Computed values

1. Co2Ni2CuPd3 [Pmm2]: DFT (PBE) average nearest-neighbor distance around Pd (CN = 12) 2.658 Å
2. Pd2PtAu2Ag [Amm2]: DFT (PBEsol) average nearest-neighbor distance around Pd (CN = 12) 2.816 Å
3. Fe8Co4NiPd3 [Pmm2]: DFT (PBEsol) average nearest-neighbor distance around Pd (CN = 12) 2.577 Å
4. Pt2Pd3 [C2/m]: DFT (PBEsol) average nearest-neighbor distance around Pd (CN = 12) 2.749 Å